Simulation summary

rev-vdW-DF2 predicts that the (11-20) facet of PbSn2Se2Te (space group P3m1) (4.3 Å film) has an ionization potential of 4.8 eV.
DFT-PBEsol predicts that the (1 0 0) facet of Li5CuO4 (space group C2/m) (8.9 Å film) has an ionization potential of 5.5 eV.
DFT-r2SCAN predicts that a (100)-oriented slab of Rb2CdF2Cl2 (about 9 Å thick (on the ordered crystal's own axes)) has an ionization potential of 6.4 eV.
DFT-PBEsol gives the (11-20) facet of Rb2NaIrCl6 (space group P-3m1) (10.5 Å film) an ionization potential of 5.2 eV.
DFT-r2SCAN gives the (100) surface of Sr2Ca2SbBiO (space group I4mm) (4.8 Å film) an ionization potential of 3.1 eV.
HSEsol+SOC gives the (0 1 0) facet of BaSI (space group C2/m) (6.4 Å film) an ionization potential of 5.4 eV.
PBEsol+D3(BJ) gives a sheet of SnGeS2Se2 (space group Cm) (4 layers) (remark: doubtful) an ionization potential of 5.5 eV.
r²SCAN+rVV10 predicts that an isolated sheet of SnGeSe3 (space group P21/c) (2 layers) has an ionization potential of 5.4 eV.
r²SCAN+D4 gives the (1 0 0) facet of Cd2SeTe (space group P4/nmm) (4.2 Å film) an ionization potential of 5.0 eV.
HISS gives an isolated sheet of Hf2S3Se (space group P21/m) (2 layers) an ionization potential of 6.9 eV.
vdW-DF3-opt1 predicts that the (1 0 0) facet of BaSF (space group C2/m) (8.8 Å film) has an ionization potential of 3.4 eV.
DFT-PBEsol predicts that the (0 1 0) facet of CsH2N (space group P21/m) (10.4 Å film) has an ionization potential of 3.0 eV.
r²SCAN+rVV10 predicts that the (1 0 0) facet of CaNiAsN (space group P4/nmm) (3.7 Å film) has an ionization potential of 3.3 eV.
HSE12 predicts that an isolated sheet of Hf2Sn2PtSe10 has an ionization potential of 6.5 eV.
DFT (LDA) predicts that a (101)-oriented slab of PtTe (about 14 Å thick, with S for the outermost Te) has an ionization potential of 5.6 eV.
DFT-HSE06 predicts that a sheet of Ge6SnSe8 (space group R-3) (2 layers) has an ionization potential of 5.8 eV.